r²SCAN+rVV10 gives the etch step *MoCl + *Cl → MoCl2(g) (the Mo is an adatom, and takes Cl from the terrace) on Mo(110) with 3.6 Cl per nm² on its terrace (1.12 nm² cell) an interatomic Mo-Cl distance in the activated complex (bond made by the reaction) of 3.01 Å and a ν_imag of the transition state (lower bound) of 113 cm^-1.